First-principles data

Q: What does RPBE ΔSCF on r²SCAN+rVV10 geometries give for a surface Al atom (bonded to 6 Ru and 4 Al, and to Al of the adsorbate; 0.1 Å below the adsorbate-free surface's top heavy atom) beside intact adsorbed AlEt3 on bare RuAl(110) (coverage 1.00 per nm²) (remark: its lab check passed, but had no case like this)?
A: The core-level Al 2p3/2 binding-energy shift (relative to the substrate's own line) is 0.13 eV.